Simulation summary

With r2SCAN+rVV10, we obtain for the band of the antisymmetric N-C stretch of CH3 bonded to N (mixed with the rock of CH3 bonded to N; bend of OH bonded to Si; the lower in wavenumber of 2 such; one mode per cell) at the reacting site before the step O-Hf(C5H5)(NMe2)2* → O-HfH(C5H5)(NMe2)* + MeN=CH2 (earlier: HfCp(NMe2)3 binds at O-H and loses NMe2 as HNMe2) on hydroxylated (101) face of α-cristobalite SiO2 with 4.9 OH nm⁻² present as single silanols (in-plane cell area of 1.6 nm²) (remark: such values missed their lab check in r2SCAN+rVV10) a ν̃_harm of 1131 1/cm.
With PBEsol, we obtain for the band of the rock of NH2 bonded to Si (the 3rd highest in wavenumber of 3 such; one mode per cell) at the reacting site after the step N-H* + Hf(NMe2)4 → N-Hf(NMe2)3* + HNMe2 on β-Si3N4(0001) with 6.0 NH2 and 6.0 NH per nm² (1.5 nm² cell) (remark: such values missed their lab check in r2SCAN+rVV10; the product may have lower forms; less sure, as it couples to atoms that were held) a ν̃_harm of 788 1/cm.
Calculations on B on Si's site next to interstitial H in diamond cubic Si (space group Fd-3m) (charge 0, C3v symmetry, local vibrational mode: the 3rd highest of 3) with RPBE at r2SCAN's lattice yield a harmonic wavenumber for a supercell of 64 lattice sites with single-k-point sampling of 584 1/cm.
With rev-vdW-DF2, we obtain for the band of the skeletal bend at CH bonded to two C (mixed with the C-C stretch of CH bonded to two C; bend of CH bonded to two C; the highest in wavenumber of 3 such; one mode per cell) at the reacting site after the step OH* + aniline → NHPh* + H2O on hydroxylated m-HfO2(-111) with 2.3 terminal and 2.3 bridging OH groups per nm² (in-plane cell area of 1.3 nm²) (remark: such values missed their lab check in r2SCAN+rVV10; the product may have lower forms) a ν̃_harm of 828 1/cm.
Calculations on the band of the umbrella of CH3 bonded to N (2 modes per cell) at the reacting site after the step Ge-H* + SiMe3(NMe2) → Ge-NMe2* + SiHMe3 on Ge(100)-(2×1):H with one H bonded to each Ge of every dimer (in-plane cell area of 1.3 nm²) with PBEsol (remark: the product may have lower forms) yield an intensity-weighted band centre (harmonic) of 1371 1/cm.
With HSE06 at r2SCAN's lattice, we obtain for a Zn antisite on the Ga site next to interstitial H (Zn(Ga)–H(i)) in IGZO (InGaZnO4) (space group No. 10) (Ga and Zn ordered in rows, charge 0, Cs symmetry, local vibrational mode: the 3rd highest of 3, a bend or wag of H across its bond to O) a ν_harm of 827 1/cm.
Calculations on the band of the bend of OH bonded to two Al (the 3rd highest in wavenumber of 3 such; one mode per cell) at the reacting site before the step O-H* + HfI4 → O-HfI3* + HI on hydroxylated α-Al2O3(0001) surface with 15.3 bridging OH groups per nm² (in-plane cell area of 1.4 nm²) with PBEsol (remark: such values missed their lab check in r2SCAN+rVV10; less sure, as it couples to atoms that were held) yield a ν̃_harm of 729 1/cm.
With HSE06 at r2SCAN's lattice, we obtain for Al on Si's site next to interstitial C in 4H-SiC (space group P63mc) (4H polytype, charge 0, Cs symmetry, local vibrational mode: the highest of 2, mainly a stretch of C-C) a ν_harm of 1847 1/cm.